{"compound": "a-HfO2 on a-InGa3Zn2O8", "system": "O atom (bonded to 3 Hf at 2.05 to 2.11 Å; 4.0 Å from the defect's centre; 3.9 Å into the amorphous HfO2 from the interface) at an O vacancy (charge +2; 5.8 Å into the amorphous HfO2 from the interface) in a stack", "method": "PBEsol ΔSCF on HSE06 geometries", "remark": "atoms' shifts narrowly missed their lab check; one small model of the interface; includes this model's interface dipole", "core-level O 1s binding-energy shift (relative to the mean line inside the amorphous InGa3Zn2O8 without the defect) [eV]": -0.63, "initial-state part of the O 1s shift (relative to the mean line inside the amorphous InGa3Zn2O8 without the defect) [eV]": -0.73, "final-state (screening) part of the O 1s shift (relative to the mean line inside the amorphous InGa3Zn2O8 without the defect) [eV]": 0.10}
{"compound": "amorphous ZrO2 on amorphous SiO2", "system": "O atom (bonded to 3 Zr at 2.04 to 2.13 Å; 5.3 Å into the amorphous ZrO2 from the interface) in a stack", "method": "HSE06 ΔSCF", "remark": "atoms' shifts narrowly missed their lab check; one small model of the interface", "core-level O 1s binding-energy shift (relative to the mean line inside the amorphous ZrO2) [eV]": 0.28}
{"compound": "hydroxylated monoclinic HfO2(-111) surface (2.3 terminal OH/nm², 2.3 bridging OH/nm²)", "system": "O atom (in C9H17HfN2O3; bonded to O and C; one of 2 alike) of the adsorbed product of the step O-Hf(C5H5)(NMe2)2* + O3 → O-Hf(NMe2)2(C5H5O3)* (earlier: HfCp(NMe2)3 binds at O-H and loses NMe2 as HNMe2), 0.76 nm⁻² coverage", "method": "PBEsol ΔSCF on r2SCAN+rVV10 geometries", "remark": "not checked against measurements; the product may have lower forms; less sure, as electrons probably drifted into a level that the hole pulls down", "core-level O 1s binding-energy shift (relative to O bonded to O in gaseous O3) [eV]": -3.32}
{"compound": "HfO2/InAs(001) stack (In-terminated substrate)", "system": "O atom (bonded to 2 Hf at 1.95 to 1.96 Å with an angle of 132°; 1.3 Å into the amorphous HfO2 from the interface) in a stack", "method": "r2SCAN ΔSCF on HSE06 geometries", "remark": "atoms' shifts narrowly missed their lab check; one small model of the interface", "core-level O 1s binding-energy shift (relative to the mean line inside the amorphous HfO2) [eV]": -0.56}
{"compound": "wurtzite zinc oxide", "system": "zirconium on the zinc site, charge +2, atom: O with 1 Zr at 1.99 Å and 3 Zn at 2.08 Å, 2.0 Å from the defect", "method": "r2SCAN ΔSCF", "remark": "such values missed their lab check", "core-level O 1s binding-energy shift (relative to the perfect crystal) [eV]": 1.52, "initial-state part of the O 1s shift (relative to the perfect crystal) [eV]": 1.57, "final-state (screening) part of the O 1s shift (relative to the perfect crystal) [eV]": -0.05}
{"compound": "a-InGaZnO4 (cooling rate 270 K/ps)", "system": "O atom (neighbours Ga at 1.83 Å (which has 4 O), Ga at 1.93 Å (5 O), Ga at 2.08 Å (5 O)), quenched sample no. 5, free of defects", "method": "LAK ΔSCF on r2SCAN geometries", "remark": "not checked against measurements; a learned potential made the glass", "core-level O 1s binding-energy shift (relative to its element's mean in the defect-free film) [eV]": 0.30}
{"compound": "cation-terminated In0.5Ga0.5As(001)/Al2O3 heterostructure", "system": "O atom (bonded to 3 Al at 1.78 to 1.79 Å; 2.5 Å from the defect's centre; 5.7 Å into the amorphous Al2O3 from the interface) at an O vacancy (charge +2; 4.5 Å into the amorphous Al2O3 from the interface) in a stack", "method": "r2SCAN ΔSCF on HSE06 geometries", "remark": "atoms' shifts narrowly missed their lab check; one small model of the interface; the alloy is an ordered stand-in", "core-level O 1s binding-energy shift (relative to the mean line inside the amorphous Al2O3 without the defect) [eV]": 1.65}
{"compound": "Si(001)/SiO2/Hf0.5Zr0.5O2 stack", "system": "O atom (bonded to 2 Si at 1.60 Å with an angle of 158°; 3.0 Å into the amorphous SiO2 from the SiO2/Hf0.5Zr0.5O2 interface nearest the channel's upper face) in a stack", "method": "HSE06 ΔSCF", "remark": "atoms' shifts narrowly missed their lab check; one small model of the interface", "core-level O 1s binding-energy shift (relative to the mean line inside the amorphous SiO2 on the channel's upper face) [eV]": -0.07}
{"compound": "amorphous InZnO_x (In/Zn = 1/3)", "system": "O atom (neighbours Zn at 2.04 Å (which has 4 O), Zn at 2.04 Å (5 O), In at 2.14 Å (6 O), In at 2.16 Å (6 O)), quenched sample no. 3, free of defects", "method": "r2SCAN ΔSCF", "remark": "not checked against measurements; a learned potential made the glass", "core-level O 1s binding-energy shift (relative to its element's mean in the defect-free film) [eV]": -0.15}
{"compound": "clean Ir(111)", "system": "O atom (bonded to 3 Ir of the surface) of reacted RuO4 (split into O3Ru (on Ir) and O (on Ir)), 0.98 nm⁻² coverage", "method": "r2SCAN ΔSCF on r2SCAN+rVV10 geometries", "remark": "not checked against measurements; other products may be lower", "core-level O 1s binding-energy shift (relative to O bonded to Ru in gaseous RuO4, after adding the adsorbate-free surface's work function) [eV]": -3.60, "initial-state part of the O 1s shift (relative to O bonded to Ru in gaseous RuO4, after adding the adsorbate-free surface's work function) [eV]": -0.09, "final-state (screening) part of the O 1s shift (relative to O bonded to Ru in gaseous RuO4, after adding the adsorbate-free surface's work function) [eV]": -3.51}
{"compound": "GeO2 on Ge(110)", "system": "O atom (bonded to 2 Ge at 1.74 Å with an angle of 125°; 5.1 Å into the amorphous GeO2 from the interface) in a stack", "method": "PBEsol ΔSCF on HSE06 geometries", "remark": "atoms' shifts narrowly missed their lab check; one small model of the interface", "core-level O 1s binding-energy shift (relative to the mean line inside the amorphous GeO2) [eV]": 0.08, "initial-state part of the O 1s shift (relative to the mean line inside the amorphous GeO2) [eV]": 0.11, "final-state (screening) part of the O 1s shift (relative to the mean line inside the amorphous GeO2) [eV]": -0.03}
{"compound": "a-In–Ga–Zn–O with cation ratio In:Ga:Zn = 3:1:2", "system": "O atom (neighbours Zn at 1.94 Å (which has 4 O), In at 2.16 Å (7 O), In at 2.20 Å (6 O), In at 2.20 Å (7 O); 3.12 Å from the defect) at an O vacancy holding one H (charge +1; as H on metal; the missing O was bonded to 2 In, 1 Ga and 1 Zn; nearest metals Zn at 1.8 Å, In at 2.0 Å, In at 2.1 Å, Ga at 2.8 Å and Ga at 3.5 Å)", "method": "LAK ΔSCF on r2SCAN geometries", "remark": "not checked against measurements; a learned potential made the glass; without the cell's charged background, about 0.2 eV higher per unit of positive charge", "core-level O 1s binding-energy shift (relative to its element's mean in the defect-free film) [eV]": -0.43}